Calculated properties

PuBO₃ (space group R-3c, rhombohedral) was studied in DFT-r2SCAN, where its compression modulus equals 132 GPa.